Simulation summary

Task: estimate the DFT (r2SCAN) result for substitutional P in ruthenium (Ru) (#194) (96-atom host supercell) (remark: not checked against measurements).
Answer: energy gain relative to interstitial phosphorus, with any replaced host atom returned to the bulk 3.02 eV

Q: What does DFT (r2SCAN) give for Cu replacing Ni in nickel monoaluminide (NiAl) (#221) (isostructural with CsCl, 108 atomic sites per supercell) (remark: not checked against measurements)?
A: The site preference energy (by which it's more stable than Cu on Al's site, with the chemical potentials of the host's elements equally far below the pure elements') is 0.43 eV.